First-principles data

Compound & Case & Functional & Remark & Change in the ferromagnetic slab's spin magnetic moment on monolayer formation [μB per molecule] \\
\hline
bare (111)-oriented nickel surface & ordered monolayer of the amine C8H19N (R-NH2 → RNH2*, R = octyl), 3.85 molecules per square nanometre, with 1 in the computational cell & r2SCAN+rVV10 on rev-vdW-DF2 geometries & not checked against measurements; uncertain by about 0.2 μB & -0.3 \\